{"compound": "monoclinic HfO2", "system": "Mn atom occupying a Hf lattice site, total magnetic moment 4 μB for q = -1 and 5 μB for q = -2", "method": "DFT (r2SCAN)", "remark": "such values missed their lab check", "free-to-bound emission linewidth at 0 K (electron capture in charge state -1) [eV]": 0.60}